Computed values

formula  space group  system  method  remark  result
Y- and H-doped o-Hf₀.₅Zr₀.₅O₂ (Pca2₁), Y on 6.25% of cation sites and H on 3.12% of anion sites  -  stress-free, one SQS (Hf₁₅Zr₁₅Y₂O₆₂H₂), homogeneous switching, polar layers become spacers and spacers become polar  r²SCAN  the same calculation in r2SCAN+rVV10 missed its lab check; another path to the same state is lower; real films switch at far lower fields  intrinsic coercive field from the path's steepest slope (forward) 14.3 MV/cm; intrinsic coercive field from the path's steepest slope (backward) 10.4 MV/cm
β-Si₃N₄(0001) (clean surface)  -  etch step ClF3(g) → ClF (on 1 Si) + 2 F (each on 1 Si) (ClF3 breaking its Cl-F bond), cell area 1.50 nm²  r2SCAN+rVV10  the surface is metastable, as it has a lower form; charges from the smooth valence density  total Bader charge of the atoms that came from the gas (with the products adsorbed) -2.02 e
a free-standing (001) film of 6 cation layers cut from monoclinic (P21/c) ZrO2  -  2×1 cell, bare, doped with 1 Ta for Zr and 1 N for O per 54 Å² cell, dopants in the middle layers  PBEsol on r2SCAN+rVV10 geometries  not checked against measurements  solution energy (taking up monoclinic TaON and giving off monoclinic ZrO2) 0.552 eV per Ta; magnitude of the change on doping in the vacuum-level step 0.17 eV
the aqueous cleavage of the Si-N bond of SiF3-NHSiF3 (a cluster model of silicon nitride) by HF with H3O⁺  -  3 further explicit waters, etchant at 1 mol/L, its parts already together, associative path  LC-ωPBE-D3(BJ)/SMD//B3LYP-D4  this method missed its lab check; in ωB97M-V/SMD it lies below a neighboring minimum, so is no barrier from that side  Gibbs energy of the first transition state relative to the separated reactants (Si-F forms and H transfer, 25 °C) 30.2 kJ/mol
(0001)-oriented α-Al₂O₃ with a hydroxylated surface (15.3 bridging OH sites/nm²)  -  gain peak (mostly the O-H stretch of weakly hydrogen-bonded OH bonded to two Al) in the infrared difference spectrum (after less before, reacting groups only, field normal to the surface, 20 cm-1 line width) of the step O-H* + HfI4 → O-HfI3* + HI, 1.4 nm² surface cell  r2SCAN+rVV10  such values missed their lab check in r2SCAN+rVV10; the product may have lower forms  harmonic wavenumber 3752 cm-1
ordered Ga₀.₈₇₅Al₀.₁₂₅As  #216  interstitial silver atom (Agᵢ), ordered alloy  DD-RSH-CAM + a hydrogenic model with r2SCAN's band mass  a lower state may be missing; spin-orbit coupling matters here, and is left out; less sure for a partly filled d or f shell; this method missed its lab check  transition level above valence band (+1/0) 1.71 eV; transition level below conduction band (+1/0) 0.00 eV
AlI₃ on Al/Ni-terminated NiAl(110) + 3.0 Me-amd/nm² precoverage  -  1.64 nm² cell, Me-amd: N,N'-dimethylacetamidinate  rev-vdW-DF2  a pose with a barely broken bond is lower; an adsorbed state may be short-lived; it may split as it lands  longest Al-I bond length within the adsorbate 2.54 Å
polar orthorhombic hafnium oxide  #29  fluorine–hydrogen defect pair (F_O–Hᵢ), charge -1, spin 1/2, on the O site with 3 Hf at a mean 2.10 Å, about C1 symmetry, nucleus: Hf with 6 O at 2.10 to 2.41 Å, 1 F at 2.13 Å and 1 H at 2.19 Å, 3.52 Å from the atom with the most spin  r2SCAN on HSE06 geometries  this charge is never the stable one; the electron may be partly the host's own  net spin on the atom (in its Voronoi cell) 0.182 electrons
coherent epitaxial Si₀.₇₅Ge₀.₂₅ film on Si(001)  -  Si atom (bonded to 3 Si at 2.35 to 2.50 Å; 2.0 Å from the defect's centre; 7.6 Å into the Si0.75Ge0.25 from the other interface) at a Si vacancy (charge -1; spin moment 1 μB; 7.6 Å into the Si0.75Ge0.25 from the interface) in a stack  HSE06 ΔSCF  atoms' shifts narrowly missed their lab check; one small model of the interface; the mean of any spin-split line; includes a move of the unpaired electrons, which photoemission may not show; the frozen core made Si's shifts 12% too large in test molecules  core-level Si 2p binding-energy shift (relative to the mean line inside the Si0.75Ge0.25 without the defect) -0.30 eV
RhO(cod)* → Rh(cod)* + O* on the Rh(100) surface  -  cod: 1,5-cyclooctadiene  rev-vdW-DF2  this method missed its lab check; the saddle has no imaginary mode on a rigid slab  activation barrier from the adsorbed reactant 0.17 eV
a shorted capacitor of wurtzite AlN (0001) between O-ended IrO2(101) electrodes  -  8 cation planes thick, rutile IrO2 strained to fit the film, single domain, polarized from bottom to top, with one N vacancy in the outermost layer at the top interface, one per 50 Å², neutral cell, planes counted from the interface that the polarization points away from  r2SCAN+rVV10  not checked against measurements; an electrode reconstructed  density of states at the Fermi level in cation plane 1 0.0080 per eV per cation; density of states at the Fermi level in cation plane 2 0.00053 per eV per cation; density of states at the Fermi level in cation plane 3 6.8e-05 per eV per cation; density of states at the Fermi level in cation plane 4 2.2e-05 per eV per cation; density of states at the Fermi level in cation plane 5 7.7e-05 per eV per cation; density of states at the Fermi level in cation plane 6 0.00075 per eV per cation
magnesium and zirconium co-doped GaN, hexagonal BN-like polymorph with planarity enforced, 16.7% and 16.7% of cation sites respectively  -  ε_xx = ε_yy = +2% referred to the wurtzite phase's (0001) plane, one SQS realization, Ga₃₂Mg₈Zr₈N₄₈  r2SCAN+rVV10  not checked against measurements  lattice constant a 3.352 Å; lattice constant c 4.748 Å
fluorinated m-ZrO₂(-111), F areal density 18.0 × 10¹⁴ cm⁻²  -  ligand transfer F* + TiCl4 → Cl* + TiFCl3, which hands Cl to a top Zr atom (originally bonded to 5 F and 3 O; already with 2 Cl in place of as many F), 1.33 nm² supercell  HSE06-D3(BJ)//r2SCAN+rVV10  r2SCAN+rVV10 missed its lab check on barriers; a ligand has nearly transferred in the adsorbed state; a lower path may exist; other bonds change too; the products lie above the transition state; the saddle covers only part of the step; the starting surface has a lower form; the surface is metastable, as it has a lower form  activation barrier (from the adsorbed state) 0.23 eV
entrance-channel complex of the gas-phase WF₆ + GeH₃ → WF₅ + GeH₃F abstraction  -  2S+1 = 2  PBE0-D3(BJ)//ωB97X-D3(BJ)  not checked against measurements; strong spin-orbit coupling is left out  enthalpy at 298 K relative to the separated reactants -1.4 kJ/mol
hexagonal wurtzite Ga₀.₆₇Sc₀.₃₃N(0001) slab between the V-terminated (111) surfaces of two VN electrodes shorted together  -  thickness: 8 cation planes, alloy ordering: zigzag chains of the minority cation, electrodes: B1 VN strained to the film, domain state: single  r2SCAN+rVV10  this method missed its lab check; an interface reacted; rough, as the potential in the film isn't linear; includes any change in the interface's bonding  change in the electron barrier on polarization switching (pointing away from the electrode minus toward it) -0.04 eV; effective screening length -0.002 Å
reduced-density amorphous InGaZnO₄ (ρ = 4.75 g cm⁻³)  -  O atom (neighbours Ga at 1.80 Å (which has 4 O), In at 2.17 Å (5 O), In at 2.29 Å (5 O)), defect-free, melt-quenched sample 6, broadened by 1 eV, energy scale aligned to the experimental peak of ZnO  r2SCAN with half a core hole  not checked against measurements; a learned potential made the glass  peak cross-section of the O K-edge absorption (1st of 3 peaks) 1.20 Mb; peak cross-section of the O K-edge absorption (2nd of 3 peaks) 0.93 Mb; peak cross-section of the O K-edge absorption (3rd of 3 peaks) 0.46 Mb
one Se atom on free-standing monolayer h-BN with a four-atom hole (one N and its three neighbours)  -  -  HSE06-D3(BJ) on r2SCAN+rVV10 geometries  r2SCAN+rVV10 missed the one such barrier measured; bonds of the sheet break open; the top is no saddle, but the path's highest minimum; only between two bound sites, not for getting free; leaving the opening costs more; partly strain, at r2SCAN+rVV10's lattice constant  barrier to pass through the sheet from where it lands 0.00 eV
β-gallium oxide  #12  lithium–zirconium defect pair (LiGa–ZrGa), charge 0, spin 1/2, on the Ga site with 4 O at a mean 1.84 Å and the Ga site with 6 O at a mean 2.00 Å, about C1 symmetry, nucleus: Ga with 6 O at 1.92 to 2.07 Å, 2.0 Å from the atom with the most spin  HSE06  the sign means little, as η is near 1  quadrupole coupling eQVzz/h of ⁶⁹Ga 9.08 MHz; field-gradient asymmetry η 0.99
slab of hexagonal wurtzite ZnO(0001) in contact on both sides with the (0001) surface of short-circuited cobalt electrodes  -  8 cation planes thick, hcp Co strained to fit the film, abrupt single-domain model, at the interface that the polarization points toward  r2SCAN+rVV10  not checked against measurements; an electrode reconstructed  areal density of contacts from the film's Zn to the electrode's Co 33.3 per nm²; shortest length of contacts from the film's Zn to the electrode's Co 2.50 Å; mean length of contacts from the film's Zn to the electrode's Co 2.73 Å
zinc-blende boron nitride  -  sulfur–vacancy defect pair (SN–VN), charge +1, spin 1/2, about Cs symmetry, nucleus: B with 3 N at 1.50 to 1.55 Å, with the most spin, mean of 2 alike  HSE06  a lower, rearranged state exists; in a test radical the isotropic part was over 25% off the all-electron value  principal ¹¹B hyperfine value (smallest in size) 80.3 MHz; principal ¹¹B hyperfine value (middle in size) 82.1 MHz; principal ¹¹B hyperfine value (largest in size) 132 MHz; core-polarization part of the isotropic ¹¹B hyperfine coupling -21.3 MHz
fluorite calcium fluoride  -  oxygen–oxygen defect pair (OF–OF), charge 0, D2h symmetry, local vibrational mode: the highest of 3, mainly a stretch of O-O  RPBE at r2SCAN's lattice  -  harmonic wavenumber 782 cm-1
hydrogen diffusion from below toward the Ru(10-11) surface  -  10.6 H atoms per nm² adsorbed (7 per cell), weakest-bound atom only, from its most stable site no deeper than 2.15 Å to the most stable adsorption site, remaining H left on the surface, over-the-barrier only  rev-vdW-DF2 + harmonic transition-state theory  not checked against measurements; the saddle leads to a state with another adatom moved  log10 of the rate constant in s⁻¹ (200 °C) 10.0; log10 of the rate constant in s⁻¹ (300 °C) 10.6; log10 of the rate constant in s⁻¹ (400 °C) 10.9
reactant complex of the gas-phase reaction Hf(CH3O)(MeCp)2(CH3) + Si(O)(OSiH3)2 → Hf(OSi(CH3)(OSiH3)2)(CH3O)(MeCp)2  -  singlet; second reactant: a molecular model of a silanone, which is an Si=O; surface modeled: silica  ωB97M-V//ωB97X-D3(BJ)  not checked against measurements  enthalpy at 298 K relative to the separated reactants -101.9 kJ/mol
a-InZnO (In:Zn = 1:5)  -  O atom (bonded to 2 In and 3 Zn; 3.36 Å from the defect) at interstitial H (charge -1; as a hydroxyl; nearest metals Zn at 2.5 Å, Zn at 2.5 Å, Zn at 2.6 Å, Zn at 2.7 Å and In at 2.9 Å)  r²SCAN  such values missed their lab check; a learned potential made the glass; it may ionize in a larger cell; metals trap two of the electrons, and in HSE06 such forms are almost never as stable as charge +1; includes a lasting rearrangement of the glass  quadrupole coupling C_Q of ¹⁷O -1.69 MHz; field-gradient asymmetry η 0.86